DFT results

Formula & Case & Functional & Remark & E_B(Al 2p3/2) (adsorbate-free surface E_vac = 0, calibrated to one experimental line) [eV] \\
\hline
a-Al2O3 with OH coverage of 7.2 nm⁻² & surface Al atom (bonded to 5 O, and to O of the adsorbate; 1.9 Å below the adsorbate-free surface's top heavy atom) beside intact adsorbed MeSO3H, coverage 0.90 per nm² & PBEsol ΔSCF on r²SCAN+rVV10 geometries & its lab check passed, but had no case like this; one small patch, and a learned potential made the glass; the surface is metastable, as it has a lower form; its calibration, in a metal, may not carry over; at best metastable, as a reacted form is lower & 79.80 \\